revPBE run on hcp titanium, +3% (0001) biaxial strain, out-of-plane dimension fixed finished: computed E_gap = 0.00 eV [expt.: unstrained Ti (P63/mmc): band gap = 0 eV (a metal, no gap)]
PET-OMAD-S (machine-learned potential) run on IrRh (P4/mmm) finished: volume = 13.8 Å^3/atom
DFT-PBEsol run on Mg3Sn2S2 (R-3m) (remark: without LO-TO splitting) finished: highest-frequency Γ mode without LO–TO splitting = 369 cm^-1
DFT (LDA) run on Ta6SnSb (Pm-3) finished: electronic DOS in a window of about ±0.4 eV centered on the Fermi energy = 0.849 states/eV per atom, maximum zone-centre phonon frequency ω_max of the modelled cell = 197.4 cm^-1
PET-OMat-S (machine-learned potential) run on TiTaRu2 (P4/mmm) finished: formation energy from the elements = -0.53 eV per atom
DFT-PBEsol run on AgCuAl (P3m1), on the lattice of NiCuAl finished: (ρλ)_ab = 8.838 10⁻¹⁶ Ω m², ρλ along the c-axis = 8.376 10⁻¹⁶ Ω m²
DFT-HSE06 run on VFeSb (F-43m) finished: computed direct band gap = 2.104 eV
PET-OMat-S (machine-learned potential) run on ZrTiN (Pmn2_1) finished: volume = 14.3 Å^3/atom